DFT results

1. bixbyite In2O3 (Ia-3), N on O's site next to N on O's site, charge +3, C2 symmetry, local vibrational mode: the only one, mainly a stretch of N-N: RPBE at r2SCAN's lattice (remark: its lab check passed, but had no case like this) harmonic wavenumber 1761 cm-1
2. adsorbate-free monoclinic HfO2(-111), band of the Hf-F stretch of F bonded to Hf and Mo (mixed with the symmetric Mo-F stretch of F bonded to Hf and Mo; the highest in wavenumber of 3 such; one mode per cell) at the reacting site after the step MoF6 → MoF5* + F*, supercell cross-section 1.3 nm²: r2SCAN+rVV10 (remark: such values missed their lab check in r2SCAN+rVV10; other bonds also changed, which the equation doesn't show; the product may have lower forms) harmonic wavenumber 520 cm-1
3. bare hexagonal La2O3(0001), band of the La-O stretch of O bonded to La and Mo (mixed with the Mo-O stretch of O bonded to three La and Mo; the higher in wavenumber of 2 such; one mode per cell) at the reacting site after the step MoO2Cl2 → MoO2Cl* + Cl*, 1.2 nm² cell: r2SCAN+rVV10 (remark: such values missed their lab check in r2SCAN+rVV10; the product may have lower forms) harmonic wavenumber 463 cm-1
4. SiO2(101) (α-cristobalite, 4.9 single silanols/nm²), band of the Si-O stretch of OH bonded to Si (mixed with the bend of OH bonded to Si; motion of the slab's own bonds; 6 modes per cell) at the reacting site before the step O-H* + HfCp2Me2 → O-Hf(C5H5)2Me* + CH4, supercell cross-section 1.6 nm²: rev-vdW-DF2 (remark: such values missed their lab check in r2SCAN+rVV10) harmonic wavenumber (intensity-weighted mean) 894 cm-1
5. β-Si3N4(0001) surface terminated with 6.0 NH2 and 6.0 NH per nm², band of the N-H stretch of hydrogen-bonded NH2 bonded to Si (the higher in wavenumber of 2 such; one mode per cell) at the reacting site before the step N-H* + N-Hf(NH2)3* → (N)2Hf(NH2)2* + NH3 (earlier: HfCl4 binds at N-H and loses Cl as HCl, then NH3 replaces the grafted group's Cl with NH2, releasing HCl (three times)), supercell cross-section 1.5 nm²: rev-vdW-DF2 (remark: such values missed their lab check in r2SCAN+rVV10) harmonic wavenumber 3218 cm-1
6. zinc-blende InP, Mg_{In}-Be_{In}, charge 0, Cs symmetry, local vibrational mode: the highest of 11 found about its light atoms: PBEsol at r2SCAN's lattice (remark: the defect has a further local mode, which wasn't calculated; further local modes may be missing) harmonic wavenumber (64-site cell, one k-point) 568 cm-1
7. H-terminated Si(110) (apart from the reaction site), band of the bend of SiH bonded to three Si (2 modes per cell) beside the reacting site before the step SnH4(g) → SnH3* + H* (at two bonded surface atoms (bare Si and bare Si)), supercell cross-section 1.3 nm²: GGA-PBEsol harmonic wavenumber (intensity-weighted mean) 589 cm-1
8. beta-Ga2O3, C_{O}-Be_{Ga}, charge +1, at a 4-fold site of Ga, 4-fold site of Ga and a 3-fold site of O, C1 symmetry, local vibrational mode: the 3rd highest of 3, shared by the defect's Be and C: RPBE at r2SCAN's lattice (remark: its lab check passed, but had no case like this) harmonic wavenumber 1011 cm-1
9. wurtzite GaN (P6_3mc, no. 186), Sn_{Ga}-Li_{Ga}, charge -1, Cs symmetry, local vibrational mode: the 7th highest of 9, in a phonon gap: r²SCAN (remark: its lab check passed, but had no case like this) harmonic wavenumber 429 cm-1, harmonic wavenumber (⁶Li in place of ⁷Li at the defect's Li) 437 cm-1
10. bare (0001)-oriented Ru, band of the antisymmetric deformation of CH3 bonded to N (mixed with the umbrella of CH3 bonded to N; the higher in wavenumber of 2 such; 16 modes per cell) at the reacting site after the step Ta(NMe2)5 → Ta(NMe2)4* + NMe2*, supercell cross-section 1.0 nm²: GGA-PBEsol (remark: such values missed their lab check in r2SCAN+rVV10; another conformer than in r2SCAN+rVV10; the product may have lower forms) harmonic wavenumber (intensity-weighted mean) 1421 cm-1
11. zinc-blende AsGa (F-43m, no. 216), O_{As}-Mg_{Ga}, charge 0, Cs symmetry, local vibrational mode: the highest of 4, shared by the defect's Mg and O: r²SCAN harmonic wavenumber 479 cm-1, harmonic wavenumber (64-site cell, one k-point) 482 cm-1, harmonic wavenumber (¹⁸O in place of ¹⁶O at the defect's O) 459 cm-1, harmonic wavenumber (²⁶Mg in place of ²⁴Mg at the defect's Mg) 476 cm-1
12. diamond-cubic Ge (Fd-3m, no. 227), F_{i}-C_{Ge}, at the measured lattice, charge +1, Cs symmetry, local vibrational mode: the 3rd highest of 4, mainly a stretch of Ge-F: HSE harmonic wavenumber (64-site cell, one k-point) 499 cm-1
13. Ir(111), with a quarter layer of O in fcc hollows (2×2), band of the wag of CH2 bonded to C and Ir (one mode per cell) at the reacting site after the step Ru(EtCp)2 → C14H17Ru* + H* (Ru(EtCp)2 dissociates at a C-H bond of an ethyl's CH3), supercell cross-section 1.0 nm²: rev-vdW-DF2 (remark: such values missed their lab check in r2SCAN+rVV10; the product may have lower forms) harmonic wavenumber 1100 cm-1
14. hydroxylated m-ZrO2(001) with 7.5 bridging OH/nm², band of the rock of CH3 bonded to Si (the highest in wavenumber of 3 such; 3 modes per cell) at the reacting site after the step O-H* + SiMe3(NMe2) → O-SiMe3* + HNMe2, supercell cross-section 1.1 nm²: rev-vdW-DF2 (remark: such values missed their lab check in r2SCAN+rVV10; the product may have lower forms) harmonic wavenumber (intensity-weighted mean) 833 cm-1
15. TeZn (F-43m, no. 216), Vac_{Te}-Al_{Zn}, charge +1, Cs symmetry, local vibrational mode: the highest of 4: HSE06 at r2SCAN's lattice (remark: the structure may be metastable in r2SCAN) harmonic wavenumber (64-site cell, one k-point) 277 cm-1
16. cubic Y2O3 (Ia-3), Hf on Y's site next to interstitial H, charge -1, C1 symmetry, local vibrational mode: the 3rd highest of 3: r²SCAN harmonic wavenumber 939 cm-1, harmonic wavenumber (D in place of the defect's H) 694 cm-1
17. amorphous InGaZnO4 with 6.9 OH per nm², band of the O-H stretch of OH bonded to Ga and Hf (one mode per cell) at the reacting site after the step O-H* + HfCl4 → O-HfCl3* + HCl, 1.2 nm² cell: GGA-PBEsol (remark: such values missed their lab check in r2SCAN+rVV10; one small patch, and a learned potential made the glass; the product may have lower forms) harmonic wavenumber 3657 cm-1
18. hydroxylated (0001) surface of α-Al2O3 at a bridging OH coverage of 15.3 nm⁻², band of the antisymmetric Si-O stretch of O bonded to C and Si (one mode per cell) at the reacting site after the step O-H* + SiPh(OMe)3 → O-SiPh(OMe)2* + MeOH, supercell cross-section 1.4 nm²: rev-vdW-DF2 (remark: such values missed their lab check in r2SCAN+rVV10; the product may have lower forms) harmonic wavenumber 753 cm-1
19. 2H-Se2W, P_{Se}-Nb_{W}, 2H polytype, at the measured lattice, charge 0, Cs symmetry, local vibrational mode: the highest of 3: GGA-PBEsol harmonic wavenumber 368 cm-1
20. bare Mo(110), gain peak (mostly the antisymmetric N-H stretch of NH2 bonded to two Mo) in the infrared difference spectrum (after less before, reacting groups only, field normal to the surface, 20 cm-1 line width) of the step N2H4 → NH2* + NH2* (N2H4 dissociates at its N-N bond), 1.1 nm² cell: r2SCAN+rVV10 (remark: such values missed their lab check in r2SCAN+rVV10; the product may have lower forms) harmonic wavenumber 3490 cm-1
21. c-BN, Vac_{N}-C_{N}, charge +2, Cs symmetry, local vibrational mode: the only one, mainly a stretch of B-C: r²SCAN (remark: may lie within the host's longitudinal optical band) harmonic wavenumber 1386 cm-1, harmonic wavenumber (¹³C in place of ¹²C at the defect's C) 1365 cm-1, harmonic wavenumber (¹⁰B in place of ¹¹B at a B 1.48 Å from the defect's C) 1414 cm-1
22. cuprite Cu2O, Vac_{O}-N_{O}, charge -1, Cs but nearly C3v symmetry, local vibrational mode: the 3rd highest of 3: r²SCAN (remark: its lab check passed, but had no case like this; the structure may be metastable in r2SCAN) harmonic wavenumber 690 cm-1, harmonic wavenumber (¹⁵N in place of ¹⁴N at the defect's N) 673 cm-1
23. AlN(10-10), with one NH2 on each top Al and one H on each top N, band of the rock of NH2 bonded to Al (mixed with the Al-N stretch of NH2 bonded to Al; 4 modes per cell) at the reacting site after the step N-H* + N-Hf(NH2)3* → (N)2Hf(NH2)2* + NH3 (earlier: HfCl4 binds at N-H and loses Cl as HCl, then NH3 replaces the grafted group's Cl with NH2, releasing HCl (three times)), 0.9 nm² cell: GGA-PBEsol (remark: the product may have lower forms) harmonic wavenumber (intensity-weighted mean) 714 cm-1
24. tungstenite (S2W) (P6_3/mmc, no. 194), N_{S}-N_{S}, 2H polytype, at the measured lattice, charge 0, Cs symmetry, local vibrational mode: the highest of 8, shared by the defect's N and N: HSE harmonic wavenumber 641 cm-1